{"formula": "In2RhY6", "sg": "No. 189", "case": "neutral interstitial indium, 27-atom cell", "xc": "r2SCAN+SOC", "density of states within about 0.4 eV of the Fermi energy [states/eV per atom]": 1.014}